First-principles data

Within DFT (LDA), a 5-layer stack of BN in Ab Ba Ac Ca Ac stacking (stacking notation starts at the bottom, capitals mark anions) (remark: not checked against measurements) is found to have a valence band maximum relative to the vacuum above of -5.983 eV and a conduction band minimum relative to the vacuum above of -2.025 eV.

Within detailed balance with unit sticking on rev-vdW-DF2, CH3OH on Si-terminated tetragonal WSi2(112) (remark: this method missed its lab check on binding energies) is found to have a log10 of the desorption rate constant in s⁻¹ (200 °C) of 9.3, a log10 of the desorption rate constant in s⁻¹ (300 °C) of 10.4 and a log10 of the desorption rate constant in s⁻¹ (400 °C) of 11.2.

Within r2SCAN+rVV10, a substrate-free ultrathin film of anatase-type TiO2 (parent space group I41/amd, (100) orientation, 8 cation layers) (double-sided adsorption, 7 H2O per side per (2×1) cell of 72 Å²) (remark: not checked against measurements; some molecules are loosely bound and turn easily; sensitive to the arrangement of H; the k-mesh can miss a band edge) is found to have an ionisation energy (mean of both faces) of 6.63 eV, an electron affinity (mean of both faces) of 3.88 eV and a calculated band gap (counting any surface states) of 2.74 eV.

Within PBEsol on r2SCAN+rVV10 geometries, an unsupported 6-cation-layer (001) slab cleaved from ferroelectric o-HfO2 (Pca21) (polar axis c, 1×2 cell, with 2 × (OH⁻ added on the positive face and H⁺ added on the negative face), doped with 1 Nb for Hf and 1 N for O per 52 Å² cell, dopants in the outermost cation layer at the polarization's negative face) (remark: not checked against measurements; sensitive to the arrangement of H) is found to have a change on doping in the vacuum-level step (polarization's positive face minus polarization's negative face) of -1.25 eV.

Within CCSD(T)//ωB97X-D3(BJ), the reaction CoCl2(OH2)(g) + e⁻ → CoCl2⁺(g) + H2O(g) + 2e⁻ (remark: not checked against measurements) is found to have a thermochemical threshold energy at 0 K of 11.33 eV.

Within ωB97M-V//r2SCAN+rVV10, HfCl4 adsorbed on a full inhibitor layer of butylphosphonic acid (bound by BuPO3H2 + OH* → PC4H10O3* + H2O; 4.7 per nm²), less one molecule per cell, on amorphous Ta2O5 with 4.7 OH per nm² (1.27 nm² cell) (remark: not checked against measurements; includes a rearrangement of the surface; one patch of a glass that a learned potential made; the reference layer relaxed to a lower form; the slab has a lower form) is found to have a molecular adsorption energy (negative if bound) of -1.90 eV.

A carbon divacancy in 4H-silicon carbide (4H polytype, charge 0, on the C site with 4 Si at 1.89 Å, atom: Si with 2 C at 2.14 to 2.18 Å and 3 Si at 2.32 to 2.43 Å, 1.1 Å from the defect) was studied in HSE06 ΔSCF on r2SCAN geometries (remark: such values missed their lab check; the frozen core may make Si's shifts 10 to 20% too large), where its core-level Si 2p binding-energy shift (relative to the same site in the perfect crystal) equals -1.05 eV and its core-level Si 2p binding-energy shift (relative to the mean over Si's sites in the perfect crystal) equals -1.03 eV.

Ce:HfO2 in the non-polar Pbcn phase, 6.25% Ce on cation sites (in-plane lattice fixed to the polar phase's (001) plane at -3% biaxial strain, most stable orientation of this phase, one Hf30Ce2O64 special quasirandom structure) was studied in r2SCAN+rVV10 (remark: not checked against measurements), where its energy relative to the polar Pca21 film equals -1.5 meV per formula unit.